Simulation summary

| crystal | space group | case | theory | remark | result |
|---|---|---|---|---|---|
| trigonal MgLaPd2Ge2 | P-3m1, #164 | - | v2-sregTM | - | electronic density of states near the Fermi level (within about 0.2 eV) 0.533 states/eV per atom |
| Ta2Pd | Fmmm | (100) surface, 12.7 Å film | HSE12 | - | electronic density of states near the Fermi level (within about 0.2 eV) 0.520 states/eV per atom |
| tetragonal TaPd2 | I4/mmm, #139 | - | GGA-PBEsol | - | electronic density of states near the Fermi level (within about 0.2 eV) 0.519 states/eV per atom; average Fermi velocity 3.996 10⁵ m/s |
| Co3Ni2Al5 | P4/mmm | (110) surface, 8.0 Å film | HSE | - | electronic density of states near the Fermi level (within about 0.2 eV) 0.292 states/eV per atom |
| Ni6Zn2N | Fm-3m | (111) surface, 4.2 Å film | GGA-PBEsol | - | electronic density of states near the Fermi level (within about 0.2 eV) 0.957 states/eV per atom |
| orthorhombic Ta3Pd | Cmmm, #65 | (100) face, 10.3 Å thick layer | r2SCAN+SOC | - | electronic density of states near the Fermi level (within about 0.2 eV) 0.969 states/eV per atom |
| tetragonal Au5Ag4 | I4/mmm, #139 | (100) face, 17.3 Å thick layer | r²SCAN | doubtful | electronic density of states near the Fermi level (within about 0.2 eV) 0.317 states/eV per atom |
| tetragonal FeNi5Ga2 | I4/mmm, #139 | (100) face, 3.7 Å thick layer | GGA-PBEsol | doubtful | electronic density of states near the Fermi level (within about 0.2 eV) 0.831 states/eV per atom; near-EF spin polarization -25.91 % |
| hexagonal Pd6Sb2P | P-62m, #189 | (10-10) face, 6.0 Å thick layer | r²SCAN | - | electronic density of states near the Fermi level (within about 0.2 eV) 0.323 states/eV per atom |
| TaGa2Al | I4/mmm | (100) surface, 11.4 Å film | HSE | - | electronic density of states near the Fermi level (within about 0.2 eV) 0.274 states/eV per atom |
| Sc5HfZn6 | - | (010) film, about 14 Å thick ({110} on the underlying cubic axes), with Zr for the outermost Sc | HSEsol | - | electronic density of states near the Fermi level (within about 0.2 eV) 0.678 states/eV per atom |
| monoclinic SrLaGa2 | P2_1/m, #11 | (010) face, 4.3 Å thick layer | r²SCAN | doubtful | electronic density of states near the Fermi level (within about 0.2 eV) 0.653 states/eV per atom |
| Ir5Co4 | I4/mmm | (110) surface, 11.0 Å film | r2SCAN+rVV10 | not the ground state | electronic density of states near the Fermi level (within about 0.2 eV) 1.134 states/eV per atom; near-EF spin polarization -18.52 %; maximum atom-resolved spin moment 2.162 μ_B |
| Hf6CuTe2 | - | (10-10) thin film, thickness: approx. 13 Å, indexing: ordered cell, substitution: Sn for outermost Hf | rev-vdW-DF2 | - | electronic density of states near the Fermi level (within about 0.2 eV) 0.598 states/eV per atom |
| hexagonal MnPtAl | P6_3/mmc, #194 | (11-20) face, 8.6 Å thick layer | BEEF-vdW | - | electronic density of states near the Fermi level (within about 0.2 eV) 0.713 states/eV per atom; near-EF spin polarization -38.06 %; maximum atom-resolved spin moment 3.617 μ_B |
| tetragonal Hf4Ru3Ir | I4/mmm, #139 | (100) face, 11.4 Å thick layer | r²SCAN | - | electronic density of states near the Fermi level (within about 0.2 eV) 0.487 states/eV per atom |
| orthorhombic Ni5Ge | Cmmm, #65 | (010) face, 15.5 Å thick layer | r²SCAN | - | electronic density of states near the Fermi level (within about 0.2 eV) 0.907 states/eV per atom; near-EF spin polarization -53.61 %; maximum atom-resolved spin moment 0.450 μ_B |
| orthorhombic Mg6Sn5Bi | Immm, #71 | (001) face, 14.5 Å thick layer | LDA | doubtful: the cells may differ in a second way, such as a distortion that only some of them made, so their differences needn't come from the stated change | electronic density of states near the Fermi level (within about 0.2 eV) 0.400 states/eV per atom |
| tetragonal Ca5Zn4Ge | P4/mmm, #123 | (110) face, 10.1 Å thick layer | GGA-PBEsol | - | electronic density of states near the Fermi level (within about 0.2 eV) 0.768 states/eV per atom |
| MgIn2 | Cm | (010) surface, 8.4 Å film | WC | doubtful | electronic density of states near the Fermi level (within about 0.2 eV) 0.410 states/eV per atom |
| CuAlGe | F-43m | (110) surface, 10.1 Å film | GGA-PBEsol | - | electronic density of states near the Fermi level (within about 0.2 eV) 0.370 states/eV per atom |
| Mg2Sc2Zr | - | (001) thin film, thickness: approx. 11 Å, indexing: ordered cell, substitution: Li for outermost Mg | r²SCAN | - | electronic density of states near the Fermi level (within about 0.2 eV) 1.019 states/eV per atom |
| tetragonal Sc2TiAs3 | I4/mmm, #139 | (110) face, 8.0 Å thick layer | r²SCAN | - | electronic density of states near the Fermi level (within about 0.2 eV) 0.368 states/eV per atom |
| orthorhombic CaMg5Cu2 | Immm, #71 | (010) face, 12.3 Å thick layer | HSEsol | doubtful | electronic density of states near the Fermi level (within about 0.2 eV) 0.527 states/eV per atom |
| orthorhombic Ti3Pt2PdZn2Al | Amm2, #38 | (010) face, 19.3 Å thick layer | HSE | - | electronic density of states near the Fermi level (within about 0.2 eV) 0.517 states/eV per atom |
| monoclinic CoPdAu2Sn4 | C2/m, #12 | (010) face, 8.3 Å thick layer | HSE | - | electronic density of states near the Fermi level (within about 0.2 eV) 0.475 states/eV per atom |
| tetragonal Sc5IrZn4 | P4/mmm, #123 | (110) face, 9.3 Å thick layer | BLYP | - | electronic density of states near the Fermi level (within about 0.2 eV) 0.944 states/eV per atom |
| Sc3Zn4Al2 | C2/m | (110) surface, 7.7 Å film | r²SCAN | - | electronic density of states near the Fermi level (within about 0.2 eV) 0.750 states/eV per atom |
| tetragonal MnGe2 | I4/mcm, #140 | - | r2SCAN+rVV10 | - | electronic density of states near the Fermi level (within about 0.2 eV) 0.421 states/eV per atom; near-EF spin polarization -19.80 %; maximum atom-resolved spin moment 2.445 μ_B |
| HfNb2Mo8 | C2/m | (001) surface, 6.9 Å film | GGA-PBEsol | - | electronic density of states near the Fermi level (within about 0.2 eV) 1.045 states/eV per atom |
| YZrGe | - | (100) thin film, slab thickness of about 8 Å, surface indexed in the ordered cell | HISS | - | electronic density of states near the Fermi level (within about 0.2 eV) 0.734 states/eV per atom |
| IrPtGe4 | - | (110) thin film, roughly 8 Å in thickness, outermost Ir sites occupied by Co | HSE | - | electronic density of states near the Fermi level (within about 0.2 eV) 0.458 states/eV per atom |